Calculated properties

With HSE06@PBE, we obtain for WMo3S4Te4 (Pm) (+3% isotropic strain within the (001) plane) a calculated bandgap of 0.8 eV.

In the lab, unstrained GaAs0.5Sb0.5 (alloy, F-43m) shows a band gap of 0.81 eV. With HSE06 hybrid DFT, we obtain for ordered GaAs0.5Sb0.5 (P3m1) (in the unit cell of In2AsSb) a calculated bandgap of 0.0 eV.